First-principles data

[r²SCAN ΔSCF on r²SCAN+rVV10 geometries] pristine monoclinic ZrO2(-111), surface Zr atom (bonded to 6 O and H, and to C of the adsorbate; 1.5 Å below the adsorbate-free surface's top heavy atom) beside intact adsorbed Zr(NEtMe)4, adsorbate coverage of 0.75 per nm² (remark: its lab check passed, but had no case like this; less sure, as electrons probably drifted into a level that the hole pulls down; less sure for a transition metal in a compound): zirconium 3d5/2 core-electron binding energy shift (ΔCEBE) from the same level in the substrate = -0.09 eV, relaxation contribution to the Zr 3d5/2 chemical shift with respect to the substrate peak = -0.05 eV